Simulation summary

| compound | symmetry | functional | result |
|---|---|---|---|
| C30H20Co2N6O8 | P-1, No. 2 | r2SCAN+rVV10 | elastic tensor component C24 -1.0 GPa; elastic tensor component C25 -1.1 GPa; elastic tensor component C26 -2.9 GPa; elastic tensor component C34 7.6 GPa; elastic tensor component C35 -2.1 GPa; elastic tensor component C36 -3.1 GPa |
| Mg3Ir4Al7 | C2/m, No. 12 | DFT-r2SCAN | elastic tensor component C11 235 GPa; elastic tensor component C12 78.8 GPa; elastic tensor component C13 107 GPa; elastic tensor component C22 241 GPa; elastic tensor component C23 73.2 GPa; elastic tensor component C33 178 GPa |
| KBaSbO4 | I4mm, No. 107 | DFT-r2SCAN | elastic tensor component C11 203 GPa; elastic tensor component C12 40.4 GPa; elastic tensor component C13 51.4 GPa; elastic tensor component C33 173 GPa; elastic tensor component C44 28.8 GPa; elastic tensor component C66 71.9 GPa |
| IrPd3Ge4 | Pm, No. 6 | DFT-r2SCAN | elastic tensor component C11 233 GPa; elastic tensor component C12 130 GPa; elastic tensor component C13 105 GPa; elastic tensor component C22 186 GPa; elastic tensor component C23 124 GPa; elastic tensor component C33 225 GPa |
| LaNi4Sn | Cmmm | DFT-r2SCAN | elastic tensor component C44 30.7 GPa; elastic tensor component C55 92.4 GPa; elastic tensor component C66 46.2 GPa |
| Ba2AsF7 | C2/c, No. 15 | DFT-r2SCAN | elastic tensor component C44 13.9 GPa; elastic tensor component C55 16.1 GPa; elastic tensor component C66 14.9 GPa; elastic tensor component C15 -3.3 GPa; elastic tensor component C25 -3.4 GPa; elastic tensor component C35 -13.5 GPa |
| KYGeS4 | P21, No. 4 | r2SCAN+rVV10 | elastic tensor component C46 0.4 GPa |
| C2H6CsF2Ga | C2/c, No. 15 | r2SCAN+rVV10 | elastic tensor component C11 17.8 GPa; elastic tensor component C12 5.9 GPa; elastic tensor component C13 6.6 GPa; elastic tensor component C22 17.5 GPa; elastic tensor component C23 5.0 GPa; elastic tensor component C33 33.9 GPa |
| SrBiO2I | Cmcm, No. 63 | DFT-r2SCAN | elastic tensor component C11 101 GPa; elastic tensor component C12 20.5 GPa; elastic tensor component C13 25.0 GPa; elastic tensor component C22 45.1 GPa; elastic tensor component C23 23.5 GPa; elastic tensor component C33 124 GPa |
| Mg2Zr5O12 | P-1, No. 2 | DFT-r2SCAN | elastic tensor component C11 258 GPa; elastic tensor component C12 158 GPa; elastic tensor component C13 134 GPa; elastic tensor component C22 271 GPa; elastic tensor component C23 137 GPa; elastic tensor component C33 275 GPa |
| Ti3InGa2 | P4/mmm, No. 123 | DFT-r2SCAN | elastic tensor component C11 212 GPa; elastic tensor component C12 67.0 GPa; elastic tensor component C13 81.4 GPa; elastic tensor component C33 191 GPa; elastic tensor component C44 99.2 GPa; elastic tensor component C66 50.6 GPa |
| YScZr2N4 | Imma, No. 74 | DFT-r2SCAN | elastic tensor component C11 435 GPa; elastic tensor component C12 129 GPa; elastic tensor component C13 107 GPa; elastic tensor component C22 441 GPa; elastic tensor component C23 105 GPa; elastic tensor component C33 465 GPa |